YMn2PN (Cmcm)
functional: DFT-r2SCAN
second-order elastic constant C$_{11}$: 221 GPa
second-order elastic constant C$_{12}$: 76.2 GPa
second-order elastic constant C$_{13}$: 62.7 GPa
second-order elastic constant C$_{22}$: 213 GPa
second-order elastic constant C$_{23}$: 28.6 GPa
second-order elastic constant C$_{33}$: 245 GPa

Ca4LaO(BO3)3 (Cm)
functional: DFT-r2SCAN
second-order elastic constant C$_{11}$: 159 GPa
second-order elastic constant C$_{12}$: 68.9 GPa
second-order elastic constant C$_{13}$: 83.9 GPa
second-order elastic constant C$_{22}$: 165 GPa
second-order elastic constant C$_{23}$: 67.1 GPa
second-order elastic constant C$_{33}$: 160 GPa

InMg$_{2}$Sr$_{5}$ (Pbam)
functional: DFT-r2SCAN
second-order elastic constant C$_{44}$: 13.7 GPa
second-order elastic constant C$_{55}$: 11.8 GPa
second-order elastic constant C$_{66}$: 6.8 GPa

GaPtCoSc (F$\bar{4}$3m)
functional: DFT-r2SCAN
second-order elastic constant C$_{11}$: 205 GPa
second-order elastic constant C$_{12}$: 123 GPa
second-order elastic constant C$_{44}$: 84.9 GPa

C12H13NO2 (P21)
functional: r2SCAN+rVV10
second-order elastic constant C$_{46}$: -1.1 GPa

LaAsS$_{3}$ (Pna2$_{1}$)
functional: DFT-r2SCAN
second-order elastic constant C$_{11}$: 79.9 GPa
second-order elastic constant C$_{12}$: 35.8 GPa
second-order elastic constant C$_{13}$: 36.9 GPa
second-order elastic constant C$_{22}$: 54.8 GPa
second-order elastic constant C$_{23}$: 34.5 GPa
second-order elastic constant C$_{33}$: 81.8 GPa

Al$_{2}$Ni$_{7}$Ca$_{3}$ (R$\bar{3}$m)
functional: DFT-r2SCAN
second-order elastic constant C$_{11}$: 167 GPa
second-order elastic constant C$_{12}$: 62.9 GPa
second-order elastic constant C$_{13}$: 68.0 GPa
second-order elastic constant C$_{33}$: 196 GPa
second-order elastic constant C$_{44}$: 47.8 GPa
second-order elastic constant C$_{14}$: 11.1 GPa

CuTm2B4O10 (P21/c)
functional: DFT-r2SCAN
second-order elastic constant C$_{44}$: 132 GPa
second-order elastic constant C$_{55}$: 118 GPa
second-order elastic constant C$_{66}$: 105 GPa
second-order elastic constant C$_{15}$: -11.8 GPa
second-order elastic constant C$_{25}$: -3.5 GPa
second-order elastic constant C$_{35}$: -1.3 GPa